{"compound": "InZn2SbO6", "space_group": "R3, #146", "method": "ensemble Monte Carlo (on r2SCAN's valleys corrected by HSE06)", "maximum drift velocity of electrons [10⁷ cm/s]": 2.59, "field at which electrons reach 90% of their maximum velocity [kV/cm]": 270, "electron mobility along the field by Monte Carlo [cm²/(V s)]": 210, "mean energy of electrons at 300 kV/cm [eV]": 0.487, "mean velocity of electrons over their first 50 nm at 300 kV/cm [10⁷ cm/s]": 2.32, "drift velocity of electrons at 300 kV/cm [10⁷ cm/s]": 2.50}
{"compound": "InGeTe3", "space_group": "P-31m, #162", "system": "bands: hse06, direction: fastest, kelvin: 300, field: 100, length: 50, height: 0.6", "method": "ensemble Monte Carlo (on r2SCAN's valleys corrected by HSE06, with an input set by hand)", "remark": "with an input chosen by hand", "maximum drift velocity of electrons [10⁷ cm/s]": 0.495, "field at which electrons reach 90% of their maximum velocity [kV/cm]": 32, "field at the electrons' peak velocity [kV/cm]": 47, "fall of the electrons' velocity between the field of its maximum and twice that field [%]": 21, "drift velocity of electrons at 100 kV/cm [10⁷ cm/s]": 0.37, "mean energy of electrons at 100 kV/cm [eV]": 0.533}
{"compound": "Zn2MgS3", "space_group": "Cmc21, #36", "system": "bands: hse06, direction: fastest, kelvin: 300, field: 100, length: 50, mass: 0.23, screening: 0.089", "method": "ensemble Monte Carlo (on r2SCAN's valleys corrected by HSE06, with an input set by hand)", "remark": "with an input chosen by hand", "maximum drift velocity of electrons [10⁷ cm/s]": 1.70, "field at which electrons reach 90% of their maximum velocity [kV/cm]": 94, "field at the electrons' peak velocity [kV/cm]": 120, "fall of the electrons' velocity between the field of its maximum and twice that field [%]": 37, "drift velocity of electrons at 100 kV/cm [10⁷ cm/s]": 1.59, "mean energy of electrons at 100 kV/cm [eV]": 0.169}
{"compound": "ZnAl2Se4", "space_group": "I-4", "system": "bands: hse06, direction: fastest, kelvin: 300, field: 100, length: 50, height: 0.4", "method": "ensemble Monte Carlo (on r2SCAN's valleys corrected by HSE06, with an input set by hand)", "remark": "with an input chosen by hand", "maximum drift velocity of electrons [10⁷ cm/s]": 1.60, "field at which electrons reach 90% of their maximum velocity [kV/cm]": 45, "field at the electrons' peak velocity [kV/cm]": 64, "fall of the electrons' velocity between the field of its maximum and twice that field [%]": 21, "drift velocity of electrons at 100 kV/cm [10⁷ cm/s]": 1.41, "mean energy of electrons at 100 kV/cm [eV]": 0.351}
{"compound": "OsAsP", "space_group": "P2/m, #10", "system": "bands: hse06, direction: fastest, kelvin: 300, field: 100, length: 50, mass: 0.24", "method": "ensemble Monte Carlo (on r2SCAN's valleys corrected by HSE06, with an input set by hand)", "remark": "with an input chosen by hand", "maximum drift velocity of electrons [10⁷ cm/s]": 1.19, "field at which electrons reach 90% of their maximum velocity [kV/cm]": 44, "fall of the electrons' velocity between the field of its maximum and twice that field [%]": 17, "drift velocity of electrons at 100 kV/cm [10⁷ cm/s]": 1.09, "mean energy of electrons at 100 kV/cm [eV]": 0.265, "mean velocity of electrons over their first 50 nm at 100 kV/cm [10⁷ cm/s]": 1.55}
{"compound": "Mg3HgSe4", "space_group": "I-42m", "system": "bands: hse06, direction: fastest, kelvin: 300, field: 100, length: 50", "method": "ensemble Monte Carlo (on r2SCAN's valleys corrected by HSE06)", "maximum drift velocity of electrons [10⁷ cm/s]": 1.57, "field at which electrons reach 90% of their maximum velocity [kV/cm]": 53, "field at the electrons' peak velocity [kV/cm]": 71, "fall of the electrons' velocity between the field of its maximum and twice that field [%]": 29, "drift velocity of electrons at 100 kV/cm [10⁷ cm/s]": 1.39, "mean energy of electrons at 100 kV/cm [eV]": 0.507}
{"compound": "sulvanite-type copper tantalum selenide", "method": "ensemble Monte Carlo (on r2SCAN's valleys corrected by HSE06)", "maximum drift velocity of electrons [10⁷ cm/s]": 0.31, "field at which electrons reach 90% of their maximum velocity [kV/cm]": 84, "electron mobility along the field by Monte Carlo [cm²/(V s)]": 59, "mean energy of electrons at 100 kV/cm [eV]": 0.091, "mean velocity of electrons over their first 50 nm at 100 kV/cm [10⁷ cm/s]": 0.30, "drift velocity of electrons at 100 kV/cm [10⁷ cm/s]": 0.29}
{"compound": "CdZn3S4", "space_group": "P-43m", "system": "bands: hse06, direction: fastest, kelvin: 300, field: 100, length: 50, screening: 0.078, alpha: 0.55, deformation: 1.5", "method": "ensemble Monte Carlo (on r2SCAN's valleys corrected by HSE06, with an input set by hand)", "remark": "with an input chosen by hand", "maximum drift velocity of electrons [10⁷ cm/s]": 1.87, "field at which electrons reach 90% of their maximum velocity [kV/cm]": 61, "field at the electrons' peak velocity [kV/cm]": 79, "fall of the electrons' velocity between the field of its maximum and twice that field [%]": 35, "drift velocity of electrons at 100 kV/cm [10⁷ cm/s]": 1.72, "mean energy of electrons at 100 kV/cm [eV]": 0.702}
{"compound": "zinc-blende aluminum phosphide", "system": "bands: hse06, direction: fastest, kelvin: 300, field: 100, length: 50, mass: 0.395", "method": "ensemble Monte Carlo (on r2SCAN's valleys corrected by HSE06, with an input set by hand)", "remark": "with an input chosen by hand", "maximum drift velocity of electrons [10⁷ cm/s]": 1.31, "field at which electrons reach 90% of their maximum velocity [kV/cm]": 100, "fall of the electrons' velocity between the field of its maximum and twice that field [%]": 13, "drift velocity of electrons at 100 kV/cm [10⁷ cm/s]": 1.18, "mean energy of electrons at 100 kV/cm [eV]": 0.099, "mean velocity of electrons over their first 50 nm at 100 kV/cm [10⁷ cm/s]": 1.13}
{"compound": "Ga2TeS2", "space_group": "I41md, #109", "system": "bands: hse06, direction: fastest, kelvin: 300, field: 100, length: 50, height: 0.5", "method": "ensemble Monte Carlo (on r2SCAN's valleys corrected by HSE06, with an input set by hand)", "remark": "with an input chosen by hand", "maximum drift velocity of electrons [10⁷ cm/s]": 0.833, "field at which electrons reach 90% of their maximum velocity [kV/cm]": 130, "fall of the electrons' velocity between the field of its maximum and twice that field [%]": 16, "drift velocity of electrons at 100 kV/cm [10⁷ cm/s]": 0.63, "mean energy of electrons at 100 kV/cm [eV]": 0.070, "mean velocity of electrons over their first 50 nm at 100 kV/cm [10⁷ cm/s]": 0.60}
{"compound": "defect chalcopyrite Al2HgTe4", "system": "bands: hse06, direction: fastest, kelvin: 300, field: 100, length: 50, height: 0.45", "method": "ensemble Monte Carlo (on r2SCAN's valleys corrected by HSE06, with an input set by hand)", "remark": "with an input chosen by hand", "maximum drift velocity of electrons [10⁷ cm/s]": 0.81, "field at which electrons reach 90% of their maximum velocity [kV/cm]": 33, "fall of the electrons' velocity between the field of its maximum and twice that field [%]": 15, "drift velocity of electrons at 100 kV/cm [10⁷ cm/s]": 0.70, "mean energy of electrons at 100 kV/cm [eV]": 0.409, "mean velocity of electrons over their first 50 nm at 100 kV/cm [10⁷ cm/s]": 1.27}
{"compound": "K2GeAs2", "space_group": "Ibam, #72", "system": "bands: hse06, direction: fastest, kelvin: 300, field: 70, length: 50, deformation: 0.5", "method": "ensemble Monte Carlo (on r2SCAN's valleys corrected by HSE06, with an input set by hand)", "remark": "with an input chosen by hand, with couplings borrowed from higher states, still rising where the simulation ends", "maximum drift velocity of electrons [10⁷ cm/s]": 0.17}
{"compound": "CuAu-ordered GaSb0.5As0.5", "system": "bands: hse06, direction: fastest, kelvin: 300, field: 100, length: 50, height: 0.22", "method": "ensemble Monte Carlo (on r2SCAN's valleys corrected by HSE06, with an input set by hand)", "remark": "with an input chosen by hand", "maximum drift velocity of electrons [10⁷ cm/s]": 1.87, "field at which electrons reach 90% of their maximum velocity [kV/cm]": 1.2, "fall of the electrons' velocity between the field of its maximum and twice that field [%]": 19, "mean velocity of electrons over their first 50 nm at 100 kV/cm [10⁷ cm/s]": 5.57, "electron mobility along the field by Monte Carlo [cm²/(V s)]": 21000}
{"compound": "Ag2GeSeS2", "space_group": "Cc, #9", "system": "bands: hse06, direction: fastest, kelvin: 300, field: 100, length: 50", "method": "ensemble Monte Carlo (on r2SCAN's valleys corrected by HSE06)", "maximum drift velocity of electrons [10⁷ cm/s]": 1.55, "field at which electrons reach 90% of their maximum velocity [kV/cm]": 21, "field at the electrons' peak velocity [kV/cm]": 31, "fall of the electrons' velocity between the field of its maximum and twice that field [%]": 28, "drift velocity of electrons at 100 kV/cm [10⁷ cm/s]": 0.73, "mean energy of electrons at 100 kV/cm [eV]": 0.555}
{"compound": "ordered ZnSe0.2S0.8", "space_group": "I-4, #82", "system": "bands: hse06, direction: fastest, kelvin: 300, field: 100, length: 50", "method": "ensemble Monte Carlo (on r2SCAN's valleys corrected by HSE06)", "maximum drift velocity of electrons [10⁷ cm/s]": 1.86, "field at which electrons reach 90% of their maximum velocity [kV/cm]": 46, "field at the electrons' peak velocity [kV/cm]": 60, "fall of the electrons' velocity between the field of its maximum and twice that field [%]": 35, "drift velocity of electrons at 100 kV/cm [10⁷ cm/s]": 1.38, "mean energy of electrons at 100 kV/cm [eV]": 0.858}
{"compound": "MgGa2S4 (magnesium thiogallate)", "space_group": "R-3m, #166", "system": "bands: hse06, direction: fastest, kelvin: 300, field: 100, length: 50, height: 0.25", "method": "ensemble Monte Carlo (on r2SCAN's valleys corrected by HSE06, with an input set by hand)", "remark": "with an input chosen by hand", "maximum drift velocity of electrons [10⁷ cm/s]": 1.436, "field at which electrons reach 90% of their maximum velocity [kV/cm]": 56, "fall of the electrons' velocity between the field of its maximum and twice that field [%]": 15, "drift velocity of electrons at 100 kV/cm [10⁷ cm/s]": 1.39, "mean energy of electrons at 100 kV/cm [eV]": 0.205, "mean velocity of electrons over their first 50 nm at 100 kV/cm [10⁷ cm/s]": 1.68}